Relaxed structures from a DFT study of interstitial Na at the threading edge (a-type) dislocation in AlN (P63mc)

They can include metastable forms and reference structures, such as a clean host or a free molecule. Learned potentials proposed many of the starting structures, and made any amorphous part.

The defect in the dipole's cell (Al340N340Na, charge -1), relaxed in r2SCAN:
681
Lattice="26.4386 0 -0.0002 1.6211 26.9622 -0.0001 0 0 9.9566" pbc="T T T"
Al 26.586 13.784 0.001
Al 25.068 16.426 0.009
Al 1.529 16.681 0.006
Al 4.472 16.871 0.001
Al 23.494 19.046 0.024
Al 26.349 19.333 0.024
Al 2.883 19.518 0.009
Al 5.91 19.635 0
Al 24.265 21.88 0.027
Al 27.502 22.108 0.008
Al 4.238 22.254 0.001
Al 22.186 24.472 0.01
Al 25.591 24.613 0.006
Al 18.745 24.713 0.017
Al 2.475 24.795 0.001
N 19.739 22.004 1.553
N 20.738 19.028 1.721
N 8.968 9.056 1.823
N 19.265 16.411 1.839
N 17.927 19.304 1.83
N 18.923 0.171 1.902
N 22.219 0.168 1.906
N 25.539 0.308 1.905
N 15.581 0.372 1.897
N 2.412 0.472 1.903
N 5.713 0.629 1.902
N 12.269 0.566 1.897
N 8.988 0.679 1.9
N 20.578 2.817 1.899
N 17.329 2.886 1.898
N 23.823 2.851 1.901
N 0.665 2.974 1.902
N 3.977 3.141 1.903
N 14.021 3.069 1.899
N 7.33 3.33 1.904
N 10.672 3.293 1.902
N 19.012 5.508 1.895
N 22.19 5.485 1.896
N 25.382 5.544 1.899
N 15.807 5.616 1.898
N 2.175 5.679 1.904
N 12.524 5.833 1.907
N 5.473 5.897 1.911
N 8.975 6.251 1.935
N 20.653 8.184 1.885
N 23.716 8.197 1.889
N 17.608 8.263 1.883
N 26.769 8.301 1.891
N 14.614 8.433 1.88
N 3.327 8.491 1.886
N 11.734 8.715 1.858
N 6.193 8.778 1.859
N 19.196 10.938 1.873
N 22.178 10.89 1.878
N 25.16 10.963 1.884
N 1.669 11.144 1.887
N 16.25 11.1 1.873
N 13.349 11.34 1.87
N 4.572 11.391 1.879
N 7.472 11.623 1.861
N 10.464 11.603 1.859
N 20.697 13.609 1.861
N 23.646 13.624 1.875
N 17.771 13.765 1.861
N 26.572 13.801 1.887
N 3.042 14.039 1.887
N 14.867 13.998 1.867
N 5.971 14.239 1.878
N 11.951 14.218 1.868
N 8.964 14.301 1.871
N 22.161 16.277 1.855
N 25.065 16.438 1.887
N 1.522 16.697 1.896
N 16.371 16.661 1.856
N 4.464 16.885 1.888
N 13.444 16.868 1.867
N 7.455 16.98 1.881
N 10.462 16.975 1.874
N 23.554 19.055 1.89
N 26.383 19.348 1.91
N 2.899 19.527 1.897
N 14.997 19.523 1.859
N 5.915 19.639 1.889
N 11.997 19.64 1.874
N 8.959 19.679 1.882
Al 21.039 20.856 1.921
N 24.477 21.923 1.921
N 16.745 22.134 1.863
N 27.568 22.112 1.903
N 4.257 22.248 1.898
N 7.398 22.33 1.892
N 10.532 22.339 1.886
N 13.656 22.267 1.877
N 22.23 24.404 1.911
N 25.625 24.607 1.916
N 18.711 24.655 1.907
N 2.49 24.779 1.906
N 15.432 24.83 1.883
N 5.748 24.919 1.9
N 8.975 24.99 1.896
N 12.192 24.959 1.89
Al 22.157 18.037 2.447
Al 19.255 18.192 2.422
Al 18.22 21.113 2.41
Al 20.362 23.688 2.436
Al 18.944 1.98 2.477
Al 22.201 1.971 2.481
Al 25.487 2.094 2.483
Al 15.641 2.156 2.479
Al 2.353 2.257 2.483
Al 5.682 2.427 2.481
Al 12.317 2.362 2.478
Al 8.996 2.488 2.479
Al 20.594 4.612 2.481
Al 23.796 4.644 2.483
Al 17.388 4.68 2.479
Al 0.588 4.759 2.486
Al 3.864 4.922 2.487
Al 14.129 4.852 2.483
Al 7.235 5.12 2.501
Al 10.792 5.073 2.508
Al 19.103 7.301 2.481
Al 22.187 7.277 2.483
Al 25.276 7.335 2.487
Al 16.046 7.407 2.483
Al 1.903 7.464 2.491
Al 13.047 7.597 2.486
Al 4.894 7.653 2.491
Al 7.699 7.949 2.497
Al 10.208 7.904 2.49
Al 20.672 9.973 2.479
Al 23.689 9.986 2.484
Al 17.674 10.055 2.477
Al 26.689 10.093 2.488
Al 14.72 10.231 2.476
Al 3.204 10.283 2.487
Al 6.1 10.544 2.481
Al 11.819 10.493 2.474
Al 8.963 10.752 2.476
Al 19.192 12.721 2.469
Al 22.175 12.669 2.477
Al 25.156 12.746 2.486
Al 1.656 12.936 2.488
Al 16.252 12.894 2.468
Al 13.345 13.13 2.472
Al 4.566 13.174 2.486
Al 7.482 13.37 2.484
Al 10.44 13.354 2.479
Al 20.677 15.377 2.462
Al 23.657 15.394 2.481
Al 17.746 15.553 2.453
Al 26.582 15.587 2.494
Al 3.047 15.83 2.491
Al 14.85 15.794 2.465
Al 5.984 16.011 2.487
Al 11.929 15.994 2.475
Al 8.959 16.069 2.481
Al 25.041 18.213 2.509
Al 1.475 18.492 2.501
Al 16.404 18.464 2.458
Al 4.436 18.669 2.491
Al 13.471 18.658 2.467
Al 7.448 18.76 2.483
Al 10.472 18.756 2.476
Al 26.094 21.131 2.504
Al 2.731 21.31 2.49
Al 15.174 21.31 2.471
Al 5.849 21.424 2.483
Al 12.08 21.427 2.47
Al 8.969 21.464 2.477
Al 24.003 23.671 2.494
Al 17.026 23.901 2.466
Al 27.328 23.885 2.486
Al 4.153 24.031 2.482
Al 7.377 24.118 2.478
Al 10.578 24.128 2.473
Al 13.785 24.053 2.465
Al 22.19 26.24 2.484
Al 18.827 26.423 2.494
Al 25.53 26.39 2.484
Al 2.412 26.56 2.483
Al 15.511 26.615 2.471
Al 5.713 26.709 2.48
Al 8.981 26.786 2.476
Al 12.231 26.754 2.473
Al 23.243 20.77 2.685
N 10.241 7.822 4.344
N 7.668 7.853 4.346
N 8.96 10.722 4.332
N 20.672 15.341 4.34
N 17.73 15.52 4.338
N 22.173 17.948 4.305
N 19.29 18.14 4.295
N 16.411 18.419 4.343
N 18.267 21.009 4.27
N 20.47 23.877 4.3
N 18.943 2.014 4.389
N 22.212 2.009 4.392
N 25.491 2.123 4.392
N 15.636 2.187 4.389
N 2.355 2.287 4.392
N 12.309 2.389 4.392
N 5.684 2.454 4.395
N 8.994 2.511 4.393
N 20.597 4.63 4.384
N 17.39 4.699 4.385
N 23.799 4.665 4.386
N 0.585 4.779 4.388
N 3.858 4.944 4.392
N 14.13 4.874 4.389
N 7.242 5.148 4.399
N 10.764 5.112 4.397
N 19.108 7.301 4.374
N 22.188 7.281 4.376
N 25.272 7.337 4.378
N 16.058 7.4 4.371
N 1.888 7.457 4.377
N 4.86 7.627 4.369
N 13.076 7.573 4.365
N 17.668 10.04 4.364
N 20.672 9.963 4.367
N 23.693 9.977 4.372
N 26.696 10.079 4.375
N 14.713 10.209 4.364
N 3.209 10.263 4.374
N 6.102 10.515 4.359
N 11.813 10.464 4.356
N 19.181 12.699 4.354
N 22.178 12.652 4.362
N 25.171 12.724 4.371
N 1.672 12.914 4.377
N 16.234 12.869 4.357
N 13.327 13.104 4.359
N 4.579 13.151 4.371
N 7.488 13.349 4.357
N 10.428 13.331 4.353
N 23.677 15.357 4.358
N 26.598 15.563 4.38
N 3.06 15.809 4.38
N 14.833 15.764 4.353
N 5.991 15.995 4.371
N 11.916 15.974 4.358
N 8.957 16.055 4.364
N 25.036 18.184 4.386
N 1.471 18.474 4.391
N 13.47 18.64 4.358
N 4.436 18.658 4.382
N 10.471 18.747 4.367
N 7.448 18.753 4.375
N 26.046 21.123 4.419
N 2.718 21.31 4.399
N 15.198 21.302 4.371
N 5.845 21.427 4.387
N 12.086 21.427 4.373
N 8.969 21.467 4.379
N 23.995 23.693 4.42
N 17.057 23.905 4.376
N 27.325 23.902 4.404
N 4.152 24.048 4.394
N 7.378 24.133 4.387
N 10.578 24.14 4.381
N 13.79 24.067 4.377
N 22.221 26.32 4.4
N 25.538 26.421 4.398
N 18.825 26.464 4.398
N 2.416 26.589 4.395
N 15.508 26.636 4.386
N 5.716 26.735 4.392
N 8.981 26.807 4.389
N 12.227 26.775 4.386
N 23.085 20.71 4.52
Al 12.537 5.836 4.944
Al 5.457 5.902 4.944
Al 8.972 6.301 4.864
Al 8.966 8.996 4.945
Al 19.246 16.364 4.944
Al 16.358 16.643 4.948
Al 17.962 19.321 4.911
Al 16.901 22.084 4.926
Al 22.166 24.462 4.932
Al 18.833 24.604 4.924
Al 18.923 0.189 4.956
Al 22.222 0.199 4.969
Al 25.533 0.33 4.973
Al 15.594 0.377 4.963
Al 2.409 0.497 4.972
Al 5.715 0.648 4.968
Al 12.279 0.576 4.961
Al 8.993 0.693 4.963
Al 20.578 2.829 4.965
Al 17.33 2.899 4.961
Al 23.823 2.871 4.968
Al 0.662 2.995 4.969
Al 14.027 3.084 4.961
Al 3.974 3.163 4.967
Al 7.331 3.35 4.958
Al 10.676 3.314 4.956
Al 19.015 5.512 4.963
Al 22.19 5.491 4.966
Al 15.817 5.621 4.959
Al 25.377 5.554 4.967
Al 2.162 5.689 4.964
Al 20.653 8.178 4.967
Al 23.715 8.193 4.97
Al 17.61 8.253 4.965
Al 26.766 8.294 4.973
Al 14.62 8.417 4.965
Al 3.32 8.475 4.973
Al 6.197 8.74 4.962
Al 11.731 8.681 4.958
Al 19.188 10.922 4.964
Al 22.178 10.877 4.97
Al 25.168 10.947 4.975
Al 1.679 11.126 4.976
Al 16.239 11.081 4.962
Al 13.336 11.317 4.962
Al 4.584 11.368 4.972
Al 7.482 11.594 4.967
Al 10.451 11.574 4.963
Al 20.688 13.583 4.962
Al 23.658 13.598 4.974
Al 17.753 13.742 4.955
Al 26.587 13.782 4.979
Al 3.058 14.019 4.977
Al 14.848 13.976 4.957
Al 5.985 14.22 4.973
Al 11.936 14.198 4.962
Al 8.963 14.285 4.967
Al 22.174 16.216 4.956
Al 25.074 16.422 4.987
Al 1.531 16.681 4.984
Al 4.473 16.871 4.98
Al 13.437 16.853 4.958
Al 7.459 16.97 4.973
Al 10.461 16.965 4.966
Al 23.513 19.031 5.013
Al 26.354 19.335 4.997
Al 2.888 19.518 4.988
Al 15.025 19.51 4.95
Al 5.913 19.635 4.979
Al 12.01 19.634 4.963
Al 8.964 19.676 4.971
Al 24.341 21.905 5.044
Al 27.526 22.115 4.994
Al 4.246 22.256 4.982
Al 7.399 22.337 4.973
Al 10.545 22.343 4.966
Al 13.694 22.267 4.959
Al 25.599 24.621 4.978
Al 2.48 24.799 4.978
Al 15.472 24.821 4.958
Al 5.747 24.937 4.973
Al 8.981 25.003 4.967
Al 12.207 24.967 4.961
Al 20.787 18.772 5.068
Na 20.525 21.725 5.195
N 11.734 8.714 6.837
N 6.193 8.778 6.837
N 8.969 9.056 6.801
N 13.349 11.34 6.848
N 7.472 11.623 6.84
N 10.464 11.603 6.837
N 20.696 13.599 6.84
N 17.771 13.765 6.84
N 14.867 13.998 6.846
N 11.951 14.218 6.846
N 8.964 14.301 6.849
N 22.173 16.237 6.82
N 19.267 16.406 6.819
N 16.375 16.661 6.835
N 13.446 16.868 6.845
N 20.811 19.017 6.817
N 17.958 19.313 6.8
N 15.013 19.518 6.837
N 16.855 22.095 6.833
N 18.929 0.175 6.88
N 22.222 0.167 6.886
N 25.535 0.301 6.884
N 15.587 0.361 6.874
N 2.41 0.469 6.881
N 5.713 0.627 6.88
N 12.274 0.559 6.875
N 8.99 0.677 6.879
N 20.579 2.816 6.877
N 23.823 2.85 6.88
N 17.33 2.885 6.877
N 0.664 2.971 6.881
N 3.977 3.14 6.881
N 14.023 3.065 6.877
N 7.33 3.329 6.883
N 10.674 3.291 6.88
N 19.011 5.507 6.873
N 22.19 5.484 6.874
N 25.383 5.543 6.877
N 15.807 5.615 6.877
N 2.175 5.678 6.882
N 12.525 5.832 6.885
N 5.473 5.896 6.889
N 8.974 6.251 6.913
N 20.653 8.183 6.863
N 23.717 8.196 6.867
N 17.608 8.262 6.861
N 26.77 8.3 6.869
N 14.614 8.433 6.858
N 3.327 8.49 6.865
N 19.195 10.936 6.851
N 22.178 10.887 6.856
N 25.162 10.959 6.862
N 1.67 11.144 6.865
N 16.25 11.1 6.851
N 4.572 11.391 6.857
N 23.651 13.612 6.852
N 26.573 13.8 6.866
N 3.042 14.04 6.866
N 5.971 14.24 6.856
N 25.064 16.435 6.868
N 1.52 16.699 6.874
N 4.463 16.886 6.866
N 7.455 16.98 6.859
N 10.463 16.975 6.852
N 23.536 19.013 6.874
N 26.365 19.347 6.885
N 2.891 19.528 6.875
N 5.912 19.639 6.868
N 12.004 19.639 6.852
N 8.961 19.679 6.861
N 24.324 21.895 6.945
N 27.52 22.102 6.893
N 4.244 22.245 6.879
N 7.396 22.329 6.871
N 10.54 22.337 6.864
N 13.683 22.263 6.856
N 22.203 24.404 6.89
N 18.779 24.618 6.851
N 25.605 24.587 6.895
N 2.483 24.772 6.885
N 15.458 24.81 6.869
N 5.746 24.917 6.879
N 8.977 24.988 6.874
N 12.2 24.954 6.87
Al 19.19 12.718 7.448
Al 16.252 12.895 7.446
Al 13.345 13.13 7.45
Al 20.678 15.367 7.436
Al 17.75 15.555 7.433
Al 14.853 15.796 7.442
Al 22.155 17.978 7.44
Al 19.297 18.21 7.395
Al 16.43 18.469 7.421
Al 13.481 18.659 7.443
Al 18.353 21.075 7.444
Al 15.226 21.309 7.418
Al 12.095 21.426 7.444
Al 17.08 23.875 7.416
Al 13.799 24.048 7.441
Al 22.192 26.25 7.45
Al 18.837 26.406 7.433
Al 15.52 26.603 7.445
Al 12.234 26.751 7.45
Al 18.944 1.982 7.454
Al 22.202 1.971 7.459
Al 25.485 2.09 7.462
Al 15.643 2.15 7.453
Al 2.353 2.255 7.462
Al 5.682 2.426 7.459
Al 12.319 2.357 7.455
Al 8.997 2.486 7.457
Al 20.594 4.611 7.458
Al 23.796 4.643 7.461
Al 17.388 4.68 7.457
Al 0.587 4.757 7.464
Al 14.13 4.849 7.46
Al 3.864 4.921 7.465
Al 7.235 5.12 7.479
Al 10.794 5.071 7.486
Al 19.103 7.3 7.459
Al 22.187 7.277 7.461
Al 25.276 7.334 7.465
Al 16.045 7.406 7.461
Al 1.903 7.463 7.469
Al 13.047 7.596 7.464
Al 4.894 7.652 7.469
Al 7.699 7.949 7.475
Al 10.208 7.903 7.468
Al 20.672 9.971 7.457
Al 23.69 9.984 7.462
Al 17.673 10.054 7.455
Al 26.691 10.091 7.467
Al 14.72 10.23 7.454
Al 3.204 10.283 7.465
Al 6.1 10.544 7.459
Al 11.819 10.492 7.452
Al 8.963 10.752 7.454
Al 22.176 12.665 7.455
Al 25.16 12.74 7.465
Al 1.657 12.936 7.467
Al 4.566 13.174 7.464
Al 7.482 13.37 7.462
Al 10.44 13.354 7.457
Al 23.663 15.377 7.461
Al 26.583 15.586 7.472
Al 3.046 15.831 7.469
Al 5.983 16.012 7.465
Al 11.93 15.995 7.452
Al 8.96 16.07 7.46
Al 25.038 18.206 7.495
Al 1.465 18.496 7.477
Al 4.431 18.671 7.469
Al 7.447 18.761 7.461
Al 10.476 18.758 7.454
Al 23.05 20.663 7.539
Al 26.023 21.116 7.491
Al 2.708 21.308 7.469
Al 5.843 21.424 7.461
Al 8.971 21.464 7.454
Al 20.406 23.717 7.503
Al 23.965 23.679 7.483
Al 27.315 23.88 7.468
Al 4.149 24.029 7.462
Al 7.377 24.117 7.457
Al 10.582 24.126 7.45
Al 25.526 26.381 7.462
Al 2.41 26.555 7.462
Al 5.712 26.707 7.459
Al 8.982 26.785 7.455
N 20.026 21.913 7.588
N 16.058 7.4 9.349
N 4.859 7.627 9.347
N 13.075 7.574 9.343
N 10.24 7.823 9.323
N 7.668 7.853 9.324
N 17.668 10.04 9.343
N 20.671 9.963 9.345
N 14.713 10.21 9.342
N 6.102 10.515 9.337
N 11.813 10.464 9.334
N 8.96 10.722 9.31
N 19.179 12.699 9.333
N 22.177 12.651 9.341
N 16.234 12.87 9.335
N 13.326 13.104 9.337
N 4.579 13.152 9.349
N 7.487 13.349 9.335
N 10.427 13.331 9.331
N 20.669 15.341 9.319
N 23.675 15.351 9.342
N 17.729 15.523 9.32
N 14.83 15.764 9.331
N 5.99 15.995 9.349
N 11.914 15.974 9.336
N 8.955 16.055 9.342
N 22.188 17.913 9.301
N 19.254 18.147 9.27
N 16.394 18.423 9.313
N 13.461 18.639 9.335
N 10.466 18.747 9.345
N 18.174 21.023 9.342
N 15.17 21.302 9.328
N 12.077 21.426 9.347
N 17.059 23.909 9.348
N 18.943 2.018 9.367
N 22.209 2.005 9.37
N 25.489 2.12 9.369
N 15.633 2.198 9.364
N 2.354 2.285 9.37
N 12.308 2.392 9.369
N 5.683 2.454 9.373
N 8.994 2.512 9.371
N 20.597 4.631 9.362
N 17.39 4.702 9.362
N 23.798 4.663 9.364
N 0.584 4.778 9.366
N 3.857 4.944 9.371
N 14.129 4.878 9.366
N 7.242 5.148 9.377
N 10.763 5.114 9.374
N 19.108 7.301 9.352
N 22.188 7.28 9.355
N 25.272 7.337 9.356
N 1.887 7.457 9.355
N 23.693 9.976 9.35
N 26.696 10.078 9.353
N 3.208 10.264 9.352
N 25.172 12.723 9.35
N 1.671 12.916 9.355
N 26.593 15.567 9.358
N 3.057 15.81 9.358
N 25.024 18.195 9.37
N 1.464 18.475 9.368
N 4.432 18.658 9.36
N 7.445 18.753 9.353
N 22.925 20.698 9.37
N 25.997 21.111 9.393
N 2.702 21.308 9.373
N 5.839 21.426 9.364
N 8.965 21.467 9.356
N 23.963 23.691 9.403
N 20.402 23.905 9.425
N 27.314 23.897 9.382
N 4.148 24.047 9.372
N 7.376 24.133 9.365
N 10.577 24.141 9.359
N 13.786 24.068 9.354
N 22.205 26.307 9.372
N 25.531 26.413 9.375
N 18.814 26.491 9.354
N 2.413 26.585 9.373
N 15.506 26.643 9.36
N 5.714 26.734 9.371
N 8.98 26.807 9.367
N 12.226 26.777 9.363
Al 19.767 22.093 9.495
Al 8.972 6.301 9.842
Al 18.92 0.199 9.936
Al 22.215 0.194 9.947
Al 15.583 0.4 9.94
Al 5.714 0.648 9.946
Al 12.274 0.581 9.939
Al 8.991 0.694 9.941
Al 20.578 2.831 9.944
Al 17.329 2.904 9.94
Al 23.821 2.869 9.947
Al 0.66 2.994 9.947
Al 14.024 3.09 9.939
Al 3.974 3.163 9.945
Al 7.33 3.35 9.937
Al 10.674 3.316 9.934
Al 19.015 5.513 9.942
Al 22.19 5.492 9.945
Al 15.817 5.622 9.937
Al 25.377 5.553 9.945
Al 2.162 5.688 9.942
Al 12.536 5.838 9.922
Al 5.457 5.902 9.923
Al 20.653 8.179 9.945
Al 23.715 8.193 9.949
Al 17.61 8.253 9.944
Al 14.619 8.417 9.944
Al 6.197 8.739 9.94
Al 11.73 8.682 9.936
Al 8.965 8.996 9.923
Al 19.188 10.922 9.943
Al 22.178 10.877 9.948
Al 16.239 11.081 9.94
Al 13.335 11.317 9.94
Al 7.482 11.594 9.945
Al 10.45 11.574 9.941
Al 20.686 13.583 9.94
Al 17.753 13.743 9.933
Al 14.847 13.976 9.935
Al 11.935 14.198 9.941
Al 8.963 14.285 9.945
Al 19.246 16.372 9.918
Al 16.352 16.643 9.924
Al 13.433 16.853 9.935
Al 10.459 16.964 9.944
Al 20.789 18.838 9.866
Al 17.924 19.29 9.92
Al 15.007 19.511 9.924
Al 12.002 19.634 9.94
Al 8.961 19.676 9.949
Al 16.782 22.11 9.934
Al 10.539 22.343 9.943
Al 13.672 22.269 9.933
Al 15.457 24.837 9.931
Al 8.979 25.003 9.945
Al 12.202 24.97 9.939
Al 25.53 0.327 9.951
Al 2.407 0.495 9.95
Al 26.766 8.293 9.951
Al 3.32 8.475 9.951
Al 25.168 10.947 9.954
Al 1.679 11.127 9.954
Al 4.584 11.368 9.95
Al 23.658 13.595 9.954
Al 3.057 14.019 9.955
Al 5.984 14.22 9.951
Al 22.17 16.203 9.95
Al 7.458 16.97 9.951
Al 7.395 22.337 9.95
Al 5.745 24.936 9.951
